Simulation summary

compound, symmetry, system, theory, result
Ga2CrS4, "P-1, No. 2", 600 K, r2SCAN+rVV10, phonon frequency at which cumulative κ_lat reaches 50% of the total 66 cm^-1; phonon frequency at which cumulative κ_lat reaches 90% of the total 123 cm^-1
Hf2Si, I4/mcm, -, DFT (r2SCAN), ωp 3.6 eV; root-mean-square Fermi velocity 0.47 ×10⁶ m/s; spin-summed density of states at the Fermi energy 0.41 per eV per atom; EPC constant λ 0.25; electron–phonon transport coupling constant λtr 0.27; phonon energy at which the cumulative transport electron-phonon coupling reaches half its total 15 meV